Sr(BrO3)2·H2O (C2/c): calculated and measured properties

Density. Experiment gives 3.77 g/cm³ (298 K) and 3.773 g/cm³. Calculations give 3.91 g/cm³ with r2SCAN+rVV10 and 3.8 g/cm³ with DFT-r2SCAN.

Formation energy. Experiment gives -1014 kJ/mol for Sr(BrO3)2(H2O), or -0.8758 eV/atom (formation enthalpy, monoclinic). Calculations give -0.81 eV/atom with DFT-r2SCAN and -0.862 eV/atom with r2SCAN+rVV10.